Crystal & Symmetry & System & Method & Ionization potential [eV] \\
\hline
C$_{14}$H$_{16}$CdN$_{2}$O$_{6}$S (001) & C2/c & outermost layer H, subsurface 2 O, from the bulk band edges & HSE06 & 6.43 \\
Mg5TeSe4 & I-4m2 & (001) surface, ending in half a plane of Mg over Se, Mg, Se, Mg, Se, Mg and Se, from the bulk band edges & HSE06 & 5.77 \\
tetragonal LiCaUF8(110) surface & I-4, #82 & outermost layer F, subsurface F and F, from the bulk band edges & r2SCAN+U & 8.68 \\
V$_{2}$Ca$_{2}$O$_{7}$ (010) & C2/m & outermost layer Ca, subsurface 2 O, from the bulk band edges & r²SCAN & 6.00 \\
Ge2MoO6 & C2/c & (11-1) surface, ending in O over Ge, from the bulk band edges & r2SCAN+U & 6.43 \\
stannite InZn$_{2}$CuS$_{4}$ (001) & - & outermost layer half a layer of Zn, subsurface 2 S, from the bulk band edges & HSE06 & 5.61 \\
PdSrTeO$_{6}$ (11$\bar{2}$0) & P312 & outermost layer 2 O, subsurface O, from the bulk band edges & HSE06 & 8.33 \\
AsPO5 & P212121 & (011) surface, ending in O over O, P and 2 O, from the bulk band edges & HSE06 & 9.77 \\
C8H14N2O9Sr & C2/c & (110) surface, ending in half a plane of O over HN, from the bulk band edges & r2SCAN+rVV10 & 6.73 \\
ScY$_{2}$N$_{3}$ (101) & Immm & outermost layer YN, subsurface ScN, from the bulk band edges & r²SCAN & 3.27 \\
Cs2WS4 & Pnma & (100) surface, ending in CsS2 over S, half a plane of W and CsS, from the bulk band edges & HSE06 & 6.22 \\
LiSbF$_{6}$ (01$\bar{1}$2) & R$\bar{3}$ & outermost layer F, subsurface 2 F, from the bulk band edges & HSE06 & 12.43 \\
HgGa4P4Se & R3m & (0001) surface, ending in half a plane of Hg over Se, from the bulk band edges & r²SCAN & 4.87 \\
Ba3Ca2Si2N6 & C2/c & (001) surface, ending in Ba over N, from the bulk band edges & r²SCAN & 1.94 \\
InBi$_{2}$S$_{4}$Cl (10$\bar{1}$) & C2/m & outermost layer S, subsurface S and Bi, from the bulk band edges & r2SCAN+rVV10 & 6.83 \\
ilmenite-type ZnTiO3 & R-3 & (10-17) surface, ending in O over Zn, O and Ti2O2, from the bulk band edges & r²SCAN & 7.33 \\